Simulation summary

r²SCAN gives tetragonal CoPt₅P (P4/mmm) a Vzz(Co) of 1.60 ×10²¹ V/m², an electric field gradient asymmetry η at the cobalt nucleus of 0.03, an absolute value of the nuclear quadrupole coupling constant of cobalt of 16.3 MHz, a highest ν_NQR(Co) of 3.48 MHz, a Vzz(P) of 1.40 ×10²¹ V/m² and an electric field gradient asymmetry η at the phosphorus nucleus of 0.00.